AlGeSiO6 (space group P2), same cell size and shape as GaGeSiO6; LAK; D(E) averaged from about 0.2 eV below to about 0.2 eV above E_F 0.749 states/eV per atom
Zr2TiN3 (space group P-3m1), (0001) biaxial strain, ε = -0.5%; DFT-PBE; D(E) averaged from about 0.2 eV below to about 0.2 eV above E_F 0.343 states/eV per atom